Computed values

Compound	Case	Theory	Remark	Result
amorphous In-Ga oxide (In:Ga = 1:2)	O atom (neighbours Ga at 1.81 Å (which has 4 O), Ga at 1.85 Å (4 O), In at 2.15 Å (6 O); 3.62 Å from the defect) at an O vacancy with one H 2.7 Å away (charge -1; as H on metal; the missing O was bonded to 1 In and 2 Ga; the metals nearest to the vacant site are Ga at 0.8 Å, In at 2.3 Å, Ga at 2.8 Å, Ga at 3.2 Å and Ga at 3.5 Å)	LAK on r2SCAN geometries	such values missed their lab check; a learned potential made the glass; metals trap two of the electrons, and in HSE06 such forms are almost never as stable as charge +1	quadrupole coupling C_Q of ¹⁷O 4.79 MHz; field-gradient asymmetry η 0.09
amorphous gallium zinc oxide with an atomic Ga:Zn ratio of 1:1	O atom (bonded to 2 Ga and 1 Zn; to 3 Ga and 1 Zn without the defect; 1.86 Å from the defect) at an O vacancy (charge +2; the missing O was bonded to 2 Ga and 1 Zn; nearest metals Ga at 1.6 Å, Ga at 2.0 Å, Zn at 2.0 Å, Zn at 3.0 Å and Zn at 3.4 Å)	r2SCAN meta-GGA	such values missed their lab check; a learned potential made the glass; includes a lasting rearrangement of the glass	quadrupole coupling C_Q of ¹⁷O 5.33 MHz; field-gradient asymmetry η 0.44
amorphous In-Ga-Zn oxide (In:Ga:Zn = 1:4:1)	O atom (bonded to 3 Ga; 2.62 Å from the defect) at an O vacancy (charge +2; the missing O was bonded to 2 Ga and 1 Zn; nearest metals Ga at 2.2 Å, Zn at 2.5 Å, Ga at 2.9 Å, Ga at 3.0 Å and Ga at 3.2 Å)	r2SCAN meta-GGA	such values missed their lab check; a learned potential made the glass; includes a lasting rearrangement of the glass	quadrupole coupling C_Q of ¹⁷O 5.61 MHz; field-gradient asymmetry η 0.07
In-Ga-Zn oxide (amorphous, 2:1:2 metal atomic ratio)	O atom (bonded to 1 In, 1 Ga and 1 Zn at 1.83 to 2.10 Å), defect-free quenched configuration #7	r2SCAN with semicore states	such values missed their lab check; a learned potential made the glass	quadrupole coupling C_Q of ¹⁷O 5.44 MHz
amorphous In-Ga oxide (In:Ga = 1:1)	O atom (bonded to 3 In and 1 Ga; 3.46 Å from the defect) at interstitial H (charge +1; as a hydroxyl; nearest metals Ga at 2.4 Å, Ga at 2.5 Å, In at 2.6 Å, In at 2.6 Å and In at 2.7 Å)	LAK on r2SCAN geometries	such values missed their lab check; a learned potential made the glass	quadrupole coupling C_Q of ¹⁷O 2.95 MHz
In-Ga-Zn oxide (amorphous, 4:1:1 metal atomic ratio)	O atom (bonded to 3 In and 1 Zn; 3.58 Å from the defect) at interstitial H (charge +1; as a hydroxyl; nearest metals In at 2.5 Å, In at 2.6 Å, In at 2.6 Å, In at 2.7 Å and Ga at 2.8 Å)	HSE06 on r2SCAN geometries	such values missed their lab check; a learned potential made the glass	quadrupole coupling C_Q of ¹⁷O -1.92 MHz
amorphous indium zinc oxide with an atomic In:Zn ratio of 1:1	O atom (bonded to 2 In and 1 Zn at 1.92 to 2.12 Å), defect-free quenched configuration #6	LAK on r2SCAN geometries	such values missed their lab check; a learned potential made the glass	quadrupole coupling C_Q of ¹⁷O 3.42 MHz
amorphous In-Ga oxide (In:Ga = 1:5)	O atom (bonded to 3 Ga; 3.18 Å from the defect) at an O vacancy (charge 0; the missing O was bonded to 3 Ga; nearest metals Ga at 1.4 Å, Ga at 1.7 Å, Ga at 2.1 Å, Ga at 3.1 Å and Ga at 3.6 Å)	r2SCAN meta-GGA	such values missed their lab check; a learned potential made the glass	quadrupole coupling C_Q of ¹⁷O 2.59 MHz; field-gradient asymmetry η 0.62
In-Ga-Zn oxide (amorphous, 1:1:4 metal atomic ratio)	O atom (bonded to 1 In and 3 Zn; 2.59 Å from the defect) at interstitial H (charge -1; as a hydroxyl; nearest metals Zn at 2.3 Å, Zn at 2.7 Å, Zn at 2.7 Å, Ga at 2.8 Å and In at 2.8 Å)	r2SCAN meta-GGA	such values missed their lab check; a learned potential made the glass; metals trap two of the electrons, and in HSE06 such forms are almost never as stable as charge +1; includes a lasting rearrangement of the glass	quadrupole coupling C_Q of ¹⁷O 3.94 MHz; field-gradient asymmetry η 0.07
amorphous indium gallium oxide with an atomic In:Ga ratio of 2:1	O atom (neighbours Ga at 1.85 Å (which has 4 O), In at 2.19 Å (5 O), In at 2.20 Å (6 O), In at 2.39 Å (6 O); 2.52 Å from the defect) at an O vacancy (charge +2; the missing O was bonded to 3 In; nearest metals In at 1.8 Å, In at 2.1 Å, In at 2.5 Å, In at 3.3 Å and Ga at 3.3 Å)	HSE06 on r2SCAN geometries	such values missed their lab check; a learned potential made the glass; includes a lasting rearrangement of the glass; the sign means little, as η is near 1	quadrupole coupling C_Q of ¹⁷O -2.88 MHz; field-gradient asymmetry η 0.91
amorphous indium zinc oxide with an atomic In:Zn ratio of 2:1	O atom (neighbours In at 2.06 Å (which has 5 O), In at 2.08 Å (5 O), In at 2.09 Å (4 O); 2.54 Å from the defect) at an O vacancy with one H 3.3 Å away (charge -1; as H on metal; the missing O was bonded to 3 In and 1 Zn; the metals nearest to the vacant site are In at 1.8 Å, In at 1.9 Å, In at 2.0 Å, In at 3.4 Å and In at 3.5 Å)	HSE06 on r2SCAN geometries	such values missed their lab check; a learned potential made the glass; metals trap two of the electrons, and in HSE06 such forms are almost never as stable as charge +1	quadrupole coupling C_Q of ¹⁷O 5.59 MHz; field-gradient asymmetry η 0.16
amorphous Ga-Zn oxide (Ga:Zn = 1:5)	O atom (bonded to 4 Zn; 2.29 Å from the defect) at an O vacancy holding one H (charge +1; as H on metal; the missing O was bonded to 1 Ga and 3 Zn; nearest metals Ga at 1.7 Å, Zn at 2.0 Å, Zn at 2.3 Å, Zn at 2.4 Å and Zn at 3.4 Å)	HSE06 on r2SCAN geometries	such values missed their lab check; a learned potential made the glass	quadrupole coupling C_Q of ¹⁷O 2.62 MHz
In-Ga-Zn oxide (amorphous, 3:2:1 metal atomic ratio)	O atom (bonded to 2 In and 1 Zn; 3.61 Å from the defect) at interstitial H (charge +1; as a hydroxyl; nearest metals Zn at 2.4 Å, In at 2.5 Å, Zn at 2.5 Å, Ga at 2.6 Å and Zn at 2.7 Å)	r2SCAN meta-GGA	such values missed their lab check; a learned potential made the glass; the sign means little, as η is near 1	quadrupole coupling C_Q of ¹⁷O 4.36 MHz; field-gradient asymmetry η 0.96
amorphous indium zinc oxide with an atomic In:Zn ratio of 1:3	O atom (bonded to 4 Zn; to 5 Zn without the defect; 2.19 Å from the defect) at an O vacancy (charge +2; the missing O was bonded to 4 Zn; nearest metals Zn at 1.9 Å, Zn at 2.1 Å, Zn at 2.4 Å, Zn at 2.9 Å and Zn at 2.9 Å)	LAK on r2SCAN geometries	such values missed their lab check; a learned potential made the glass	quadrupole coupling C_Q of ¹⁷O 2.45 MHz
amorphous gallium zinc oxide with an atomic Ga:Zn ratio of 2:1	O atom (bonded to 1 Ga and 2 Zn at 1.80 to 1.96 Å), defect-free quenched configuration #5	r2SCAN with semicore states	such values missed their lab check; a learned potential made the glass	quadrupole coupling C_Q of ¹⁷O 4.86 MHz
amorphous gallium zinc oxide with an atomic Ga:Zn ratio of 1:2	O atom (bonded to 1 Ga and 3 Zn at 1.84 to 2.09 Å) (the higher in coupling of 2 such), defect-free quenched configuration #3	LAK on r2SCAN geometries	such values missed their lab check; a learned potential made the glass	quadrupole coupling C_Q of ¹⁷O 2.91 MHz
amorphous In-Ga-Zn oxide (In:Ga:Zn = 3:1:1)	O atom (bonded to 3 In and 1 Zn at 1.96 to 2.24 Å), defect-free, quenched sample 7	LAK on r2SCAN geometries	such values missed their lab check; a learned potential made the glass	quadrupole coupling C_Q of ¹⁷O -1.87 MHz
amorphous In-Ga oxide (In:Ga = 3:1)	O atom (bonded to 3 In and 1 Ga; 3.50 Å from the defect) at an O vacancy (charge 0; the missing O was bonded to 3 In; nearest metals In at 1.6 Å, In at 2.2 Å, In at 2.6 Å, In at 2.8 Å and Ga at 3.0 Å)	r2SCAN meta-GGA	such values missed their lab check; a learned potential made the glass	quadrupole coupling C_Q of ¹⁷O 2.01 MHz; field-gradient asymmetry η 0.77
amorphous In-Ga-Zn oxide (In:Ga:Zn = 1:3:2)	O atom (bonded to 3 Ga; 3.86 Å from the defect) at interstitial H (charge -1; as H on metal; nearest metals Zn at 1.6 Å, Ga at 1.9 Å, Ga at 2.7 Å, Zn at 2.7 Å and Zn at 3.6 Å)	LAK on r2SCAN geometries	such values missed their lab check; a learned potential made the glass; usually not the lowest form at this charge	quadrupole coupling C_Q of ¹⁷O 5.13 MHz
amorphous Ga-Zn oxide (Ga:Zn = 5:1)	O atom (bonded to 3 Ga and 1 Zn at 1.86 to 2.43 Å), defect-free, quenched sample 5	LAK on r2SCAN geometries	such values missed their lab check; a learned potential made the glass	quadrupole coupling C_Q of ¹⁷O 1.98 MHz
amorphous In-Zn oxide (In:Zn = 5:1)	O atom (bonded to 4 In at 2.11 to 2.31 Å), defect-free, quenched sample 5	LAK on r2SCAN geometries	such values missed their lab check; a learned potential made the glass	quadrupole coupling C_Q of ¹⁷O 2.44 MHz
In-Ga-Zn oxide (amorphous, 1:2:1 metal atomic ratio)	O atom (bonded to 1 Ga and 2 Zn; 2.74 Å from the defect) at interstitial H (charge -1; as H on metal; nearest metals Ga at 1.6 Å, In at 2.1 Å, Zn at 2.9 Å, Zn at 3.4 Å and Zn at 3.4 Å)	r2SCAN meta-GGA	such values missed their lab check; a learned potential made the glass; usually not the lowest form at this charge; includes a lasting rearrangement of the glass	quadrupole coupling C_Q of ¹⁷O 6.02 MHz; field-gradient asymmetry η 0.32
amorphous-phase Ga$_2$O$_3$	O atom (bonded to 4 Ga; 2.47 Å from the defect) at an O vacancy with one H 2.9 Å away (charge -1; as H on metal; the missing O was bonded to 3 Ga; the metals nearest to the vacant site are Ga at 1.3 Å, Ga at 1.6 Å, Ga at 2.6 Å, Ga at 3.5 Å and Ga at 3.5 Å)	r2SCAN meta-GGA	such values missed their lab check; a learned potential made the glass; metals trap two of the electrons	quadrupole coupling C_Q of ¹⁷O -1.80 MHz; field-gradient asymmetry η 0.78
In-Ga-Zn oxide (amorphous, 2:1:1 metal atomic ratio)	O atom (neighbours Zn at 1.96 Å (which has 4 O), In at 2.09 Å (5 O), In at 2.11 Å (7 O); 2.72 Å from the defect) at interstitial H (charge -1; as H on metal; nearest metals In at 1.8 Å, In at 1.9 Å, Zn at 2.7 Å, Zn at 3.0 Å and In at 3.2 Å)	LAK on r2SCAN geometries	such values missed their lab check; a learned potential made the glass; usually not the lowest form at this charge	quadrupole coupling C_Q of ¹⁷O 2.76 MHz; field-gradient asymmetry η 0.58